DFT results

| compound | symmetry | system | method | remark | eQV_zz/h at the ⁷⁵As nucleus [MHz] | Voronoi atomic spin population ρ [electrons] |
|---|---|---|---|---|---|---|
| zinc-blende GaAs | F-43m | vacancy–S complex (V_Ga–S_As), charge 0, spin 1, about Cs symmetry, nucleus: As with 4 Ga at 2.45 to 2.48 Å, 4.11 Å from the atom with the most spin, mean of 2 alike | DD-PBE0 on HSE06 geometries | the ground state is unsure | 14.0 | 0.042 |